{"formula": "diamond (carbon)", "case": "O_C–B_C center, charge 0, spin 1/2, about Cs symmetry, nucleus: C with 4 C at 1.48 to 1.54 Å, 1.48 Å from the atom with the most spin, mean of 2 alike", "xc": "HSE06", "¹³C hyperfine tensor eigenvalue with the smallest absolute value [MHz]": -26.2, "principal ¹³C hyperfine coupling constant of intermediate magnitude [MHz]": -28.7, "largest-magnitude principal value of the ¹³C hyperfine tensor [MHz]": -30.2, "core-polarization contribution to the ¹³C isotropic hyperfine coupling constant [MHz]": 3.32}